Calculated properties

Ti3Ir2Cu [P-3m1] was studied in r²SCAN, where its electronic DOS in a window of about ±0.2 eV centered on the Fermi energy equals 0.716 states/eV per atom. Within SG4, AuNi₂Hf₂ [P4/mbm] ((100) biaxial strain, ε_∥ = -3%, ε_⊥ = 0) is found to have a calculated bandgap of 0.00 eV. GaCuSeTe [R3m] was studied in rVV10, where its volume per atom equals 25.4 Å^3/atom. Within sX-LDA, Zr₃Se₂ [I4/mmm] is found to have a calculated bandgap of 0.00 eV. Within PBEsol, InAlGa₄N₆ [Cmmm] (+0.8% axial strain in the [001] direction) is found to have a softest optical mode frequency at q = 0 (negative if unstable) of 86.90 cm^-1. Within PBEsol, AlGaPt₂Sr [I-4m2] is found to have an elastic modulus C33 of 146.0 GPa, an elastic modulus C44 of 38.70 GPa, a Poisson's ratio ν_H in the Hill approximation of 0.379, an isotropic aggregate V_P of 3.784 km/s, an isotropic aggregate V_S of 1.670 km/s and a Debye temperature Θ_D from the average sound velocity of 208.2 K. 4H-GeC (-3% axial strain in the [0001] direction) was studied in r²SCAN, where its static dielectric constant equals 10.4. Within N12, CoCdF₅ [Immm] (nonmagnetic calculation) is found to have an electronic DOS in a window of about ±0.4 eV centered on the Fermi energy of 0.675 states/eV per atom and a ΔE vs. the FM-initialized calculation of -350.2 meV per Co atom.